copper gallium selenide (I-42m, No. 121) | HSE12s | calculated band gap 2.40 eV; vs experiment: CuGaSe2 (chalcopyrite, I-42d): band gap 1.68 eV (300 K)